Calculated properties

monoclinic Bi<sub>4</sub>O<sub>3</sub>(BO<sub>3</sub>)<sub>2</sub> (space group P2<sub>1</sub>/c, #14) by r²SCAN -> O a-axis RMS displacement at 298 K 0.105 Å, root-mean-square displacement of oxygen atoms along b at 298 K 0.127 Å, O c-axis RMS displacement at 298 K 0.096 Å
monoclinic TaVO<sub>5</sub> (space group P2<sub>1</sub>/c, #14) by r²SCAN -> Ta a-axis RMS displacement at 298 K 0.073 Å, root-mean-square displacement of tantalum atoms along b at 298 K 0.069 Å, Ta c-axis RMS displacement at 298 K 0.074 Å, V a-axis RMS displacement at 298 K 0.069 Å, root-mean-square displacement of vanadium atoms along b at 298 K 0.072 Å, V c-axis RMS displacement at 298 K 0.074 Å
trigonal ordered Cd<sub>0.5</sub>Zn<sub>0.5</sub>Te (space group P3m1, #156) by r2SCAN+rVV10 -> Cd c-axis RMS displacement at 298 K 0.138 Å, u<sub>rms</sub> of Cd perpendicular to c at 298 K 0.156 Å, Zn c-axis RMS displacement at 298 K 0.134 Å, u<sub>rms</sub> of Zn perpendicular to c at 298 K 0.135 Å, Te c-axis RMS displacement at 298 K 0.115 Å, u<sub>rms</sub> of Te perpendicular to c at 298 K 0.125 Å
tetragonal ordered Ba<sub>0.5</sub>Ca<sub>0.5</sub>ScF<sub>5</sub> (space group I4/mmm, #139) by r²SCAN -> F c-axis RMS displacement at 298 K 0.101 Å, u<sub>rms</sub> of F perpendicular to c at 298 K 0.101 Å
Ag3BO3 (space group R-3c) by r²SCAN -> Ag c-axis RMS displacement at 298 K 0.167 Å, u<sub>rms</sub> of Ag perpendicular to c at 298 K 0.135 Å, B c-axis RMS displacement at 298 K 0.136 Å, u<sub>rms</sub> of B perpendicular to c at 298 K 0.125 Å, O c-axis RMS displacement at 298 K 0.190 Å, u<sub>rms</sub> of O perpendicular to c at 298 K 0.140 Å
brownmillerite (Ca<sub>2</sub>FeAlO<sub>5</sub>) by r2SCAN+U -> Ca a-axis RMS displacement at 298 K 0.075 Å, root-mean-square displacement of calcium atoms along b at 298 K 0.079 Å, Ca c-axis RMS displacement at 298 K 0.100 Å, Fe a-axis RMS displacement at 298 K 0.095 Å, root-mean-square displacement of iron atoms along b at 298 K 0.057 Å, Fe c-axis RMS displacement at 298 K 0.058 Å
monoclinic BiMgVO<sub>5</sub> (space group P2<sub>1</sub>/c, #14) by r²SCAN -> V a-axis RMS displacement at 298 K 0.077 Å, root-mean-square displacement of vanadium atoms along b at 298 K 0.066 Å, V c-axis RMS displacement at 298 K 0.070 Å, O a-axis RMS displacement at 298 K 0.099 Å, root-mean-square displacement of oxygen atoms along b at 298 K 0.096 Å, O c-axis RMS displacement at 298 K 0.100 Å
monoclinic CrSn(PO<sub>4</sub>)<sub>2</sub> (space group P2<sub>1</sub>/m, #11) by r2SCAN+U -> Cr a-axis RMS displacement at 298 K 0.097 Å, root-mean-square displacement of chromium atoms along b at 298 K 0.078 Å, Cr c-axis RMS displacement at 298 K 0.088 Å, Sn a-axis RMS displacement at 298 K 0.076 Å, root-mean-square displacement of tin atoms along b at 298 K 0.070 Å, Sn c-axis RMS displacement at 298 K 0.076 Å
YAlO3 (space group R-3c) by r²SCAN -> Y c-axis RMS displacement at 298 K 0.091 Å, u<sub>rms</sub> of Y perpendicular to c at 298 K 0.067 Å, Al c-axis RMS displacement at 298 K 0.055 Å, u<sub>rms</sub> of Al perpendicular to c at 298 K 0.055 Å, O c-axis RMS displacement at 298 K 0.089 Å, u<sub>rms</sub> of O perpendicular to c at 298 K 0.076 Å
Sr3Al2N4 (space group Pnna) by r²SCAN -> Sr a-axis RMS displacement at 298 K 0.084 Å, root-mean-square displacement of strontium atoms along b at 298 K 0.095 Å, Sr c-axis RMS displacement at 298 K 0.090 Å, Al a-axis RMS displacement at 298 K 0.070 Å, root-mean-square displacement of aluminum atoms along b at 298 K 0.064 Å, Al c-axis RMS displacement at 298 K 0.073 Å
monoclinic Cr<sub>5</sub>SnSe<sub>8</sub> (space group Cm, #8) by r²SCAN -> Cr a-axis RMS displacement at 298 K 0.095 Å, root-mean-square displacement of chromium atoms along b at 298 K 0.088 Å, Cr c-axis RMS displacement at 298 K 0.093 Å, Sn a-axis RMS displacement at 298 K 0.187 Å, root-mean-square displacement of tin atoms along b at 298 K 0.275 Å, Sn c-axis RMS displacement at 298 K 0.252 Å
alpha-NaTiO(PO<sub>4</sub>) by r²SCAN -> P a-axis RMS displacement at 298 K 0.062 Å, root-mean-square displacement of phosphorus atoms along b at 298 K 0.059 Å, P c-axis RMS displacement at 298 K 0.069 Å, O a-axis RMS displacement at 298 K 0.085 Å, root-mean-square displacement of oxygen atoms along b at 298 K 0.081 Å, O c-axis RMS displacement at 298 K 0.087 Å